First-principles data

compound & space group & case & functional & remark & result \\
\hline
4H-SiC & P63mc & N migration by the vacancy mechanism, path: the lowest for long-range travel within one plane, on Si's site, paired with a vacancy of Si, charge -2 & r²SCAN & not checked against measurements & Em 5.85 eV; migration volume (positive if pressure raises the barrier) 7.9 Å3 \\
atomic Ti adsorbed on the Si-terminated (111) surface of TiSi2 (Strukturbericht C54) & - & ideal cut, with a the shortest axis and c the longest & RPBE & the same calculation in r2SCAN missed its lab check on pure metals' adatoms; a lower path may exist; uses lower magnetic states in which it wasn't relaxed; another, rearranged cut of this plane is lower; the path runs obliquely to this direction & hopping barrier along [-110] 1.55 eV; diffusion activation energy parallel to [-110], including the defect formation energy, for the stoichiometric crystal at 300 °C 2.80 eV; activation energy for migration across [-110] 1.55 eV; total activation energy of diffusion (E_form + E_mig), direction perpendicular to [-110], stoichiometric crystal at 300 °C 2.80 eV \\
ZrN & Fm-3m & Ru migration by the interstitial mechanism & RPBE on r2SCAN geometries & not checked against measurements & Em (3D) 0.16 eV; transition-state solution energy of Ru, highest saddle, vs. elemental bulk Ru 8.38 eV \\
Al3Y & P6_3/mmc & aluminum-site vacancy (VAl) & PBEsol & the same calculation in r2SCAN missed its lab check on diffusion in compounds & Em in the basal plane 1.85 eV; sum of defect formation energy and basal-plane migration barrier, stoichiometric crystal at 300 °C 3.45 eV; c-axis migration barrier 0.83 eV; c-axis diffusion activation energy Q, E_f + Em, stoichiometric composition at 300 °C 2.43 eV \\
CaF2-type nickel disilicide & - & vacancy-assisted diffusion of substitutional arsenic on silicon sites, path: the lowest for long-range travel & r²SCAN & not checked against measurements & Em 1.47 eV; migration volume (positive if pressure raises the barrier) 3.1 Å3; strain derivative of the migration barrier for biaxial strain in the (001) plane (tensile positive), minimum over orientations -52 meV/%; maximum ∂Em/∂ε_biax over orientations, (001) plane, tensile strain positive 23 meV/%; minimum strain derivative of the migration barrier over orientations, uniaxial stress along [100] (tensile strain positive) -30 meV/%; largest (most positive) strain coefficient of the migration energy among orientations, under uniaxial tension along [100] 14 meV/% \\
rock-salt magnesium oxide & - & germanium diffusing interstitially, path: the lowest for long-range travel, charge +2 & r²SCAN & not checked against measurements & Em 1.76 eV; migration volume (positive if pressure raises the barrier) 3.6 Å3; strain derivative of the migration barrier for biaxial strain in the (001) plane (tensile positive), minimum over orientations -256 meV/%; maximum ∂Em/∂ε_biax over orientations, (001) plane, tensile strain positive 49 meV/%; minimum strain derivative of the migration barrier over orientations, uniaxial stress along [110] (tensile strain positive) -162 meV/%; largest (most positive) strain coefficient of the migration energy among orientations, under uniaxial tension along [110] 23 meV/% \\
diffusion of the interstitial Al along the Σ3 (112)[1-10] symmetric tilt grain boundary in rock-salt TiN & - & - & RPBE & not checked against measurements; a path might leave an antisite behind & migration barrier Em, [11-1] direction 4.67 eV; lowest activation energy for migration along the boundary minus that in the bulk 0.47 eV; migration barrier in the easiest direction minus the bulk's, plus the segregation energy -6.39 eV \\
surface monovacancy on fcc Ir(311) & - & without surface reconstruction & RPBE & the same calculation in r2SCAN missed its lab check on pure metals' adatoms & hopping barrier along [0-11] 1.77 eV; overall activation energy of [0-11]-direction diffusion (formation and migration combined) 2.30 eV; activation energy for migration across [0-11] 1.86 eV; total diffusion barrier perpendicular to [0-11] (formation energy plus migration barrier) 2.39 eV \\
Al adatom on Al/Mo-terminated A15 Mo3Al(211) & - & bulk-terminated, minimum-surface-energy termination & PBEsol & the same calculation in r2SCAN missed its lab check on pure metals' adatoms; this ideal face wouldn't be stable in equilibrium & hopping barrier along [01-1] 1.46 eV; activation energy for migration across [01-1] 1.18 eV; migration barrier across [01-1] relative to the lowest metastable state on the path 0.94 eV \\
dimolybdenum nitride (Mo2N) & I4_1/amd & tungsten diffusion by exchange with a vacancy, substitutional on the Mo site, paired with V_Mo & HSE06 on r2SCAN geometries & not checked against measurements; the host's order may not be its lowest; the perfect host can distort, which makes this less sure; a lower path may be missing; a hybrid on so coarse a k-mesh is unreliable in a metal; activation energies built on it missed their lab check & activation energy for migration in the [100] direction 2.65 eV \\
Cu vacancy on Al-terminated C2/m CuAl(110) & - & ideal surface cut, minimum-energy termination, setting with β = 125° & PBEsol & the same calculation in r2SCAN missed its lab check on pure metals' adatoms; its lowest form is Al vacancy plus Al on Cu's site; a lower path may exist; a lower form of the defect may exist; may depend on the cell's size; this ideal face wouldn't be stable in equilibrium; the path runs obliquely to this direction & hopping barrier along [1-10] 1.21 eV; height of the saddle point above the unreconstructed defect for motion along [1-10] 0.49 eV; activation energy for migration across [1-10] 1.21 eV; E‡ for migration at right angles to [1-10], relative to the unreconstructed defect configuration 0.49 eV \\
diffusion of the interstitial H along the Σ7 (321)[-111] symmetric tilt grain boundary in diamond-cubic Si & - & with charge -1 & r²SCAN & not checked against measurements; no finite-size charge correction & migration barrier Em, [-111] direction 0.98 eV; migration barrier Em, [1-45] direction 0.98 eV; lowest activation energy for migration along the boundary minus that in the bulk 0.56 eV \\